Computed values

| crystal | symmetry | system | functional | remark | result |
|---|---|---|---|---|---|
| Co3AgCu3 | R3m, No. 160 | - | DFT-PBEsol | - | atomic volume 11.8 Å^3/atom |
| Ti5Sb3 | I4/mcm, No. 140 | (101) slab, slab thickness = 12.0 Å | PET-OMat-S (machine-learned potential) | - | E_surf 0.87 J/m2 |
| MnRh5Cu2 | I4/mmm | - | HSEsol | - | net magnetic moment μ 0.39 μB/atom |
| A15 V3Pd | Pm-3n, No. 223 | Zn_V, substituted fraction x = 1/24 | DFT-r2SCAN | - | substitution energy -0.01 eV |
| Mg3Zn2 | C2/m, No. 12 | Al_Zn, substituted fraction x = 1/12 | DFT-HSE06 | - | substitution energy 0.26 eV |
| Zr2Co2Sn | Cmmm, No. 65 | (100) slab, slab thickness = 7.8 Å | DFT-PBEsol | - | E_vac − E_F 3.98 eV |
| Cd3Y3Au2Ag | P-62m, No. 189 | - | rMS-RPBEl | - | atomic volume 22.8 Å^3/atom |
| MgHfPd2 | Cmmm, No. 65 | - | DFT-HSE06 | - | theoretical band gap 0.00 eV |
| Mg8YZn4 | I4/mmm | Li substituting for Mg (14-fold site), 1 in 32 | DFT-PBEsol | - | density of states within about 0.4 eV of the Fermi energy 0.354 states/eV per atom |
| Sr2Au | Pnnm | - | SevenNet-l3i5 (machine-learned potential) | - | atomic volume 44.0 Å^3/atom |
| Sc3Pd12Sb | P4/mmm, No. 123 | neutral V_Pd (site 1 of 5), 32-atom simulation cell, with respect to the elemental phases | r²SCAN+SOC | doubtful: it includes the strain energy of another functional's geometry | formation energy E_f 1.89 eV |
| Sc5Fe | C2/m | (100) surface, 15.3 Å film | DFT-HSE06 | doubtful: it includes the strain energy of another functional's geometry | E_surf 1.11 J/m2 |
| InBNP | Cm, No. 8 | (010) slab, slab thickness = 6.0 Å | DFT-HSE06 | - | theoretical direct gap E_g,dir 1.754 eV |
| Ti3Ta2C4 | C2/m, No. 12 | - | DFT-r2SCAN | - | lattice constant a 10.21 Å; unit cell dimension b 3.107 Å; c-axis lattice parameter 7.528 Å |
| Cd2HgS3 | P3m1, No. 156 | (11-20) slab, slab thickness = 8.3 Å | DFT-PBEsol | - | electron affinity 4.54 eV |
| BaSrTe2 | R3m, No. 160 | neutral Ba_Sr, simulation box of 28 atoms | r²SCANh | - | theoretical widest DOS gap near the Fermi level E_F 2.602 eV; theoretical E_LUMO − E_HOMO 2.602 eV |